Calculated properties

1. Pr2NCl (P63/mmc): r2SCAN, with a whole hole N K-edge XANES first-peak cross section (full core hole) 1.837 Mb, photon energy of the first N K-edge NEXAFS peak (FCH) 397.67 eV, first inflection point of the N K-edge with a full core hole 397.2 eV, energy of the strongest N K-edge peak (full core hole) 397.7 eV